First-principles data

Ga₂HgSc₃ (P4/mmm, tetragonal) by HSEsol -> mean atomic volume 19.1 Å3/atom
CaLiRbTe₂ (I-4m2, tetragonal) by DFT (PBEsol) -> mean atomic volume 35.5 Å3/atom